First-principles data

When tetragonal Al2AsP in #115 is calculated with WC (remark: doubtful: it includes the strain energy of another functional's geometry), the energy of mixing ΔE_mix (reference states: AlAs and AlP, both in space group F-43m) is 6.616 meV per atom.